Al₂O₃ (aluminium oxide) (R3̄c, #167), brittle cleavage on a (011̄2) plane containing an interstitial hydrogen layer, corundum-type structure, 8.2 H per nm² or 2 per primitive cell of the plane, neutral cell, cut between atomic planes 1.35 Å apart, with O outermost on both sides | r2SCAN meta-GGA | rigid-body separation energy E_sep at a crack opening of 2.2 Å 3.653 J/m2 | unrelaxed W_sep at large separation 3.854 J/m2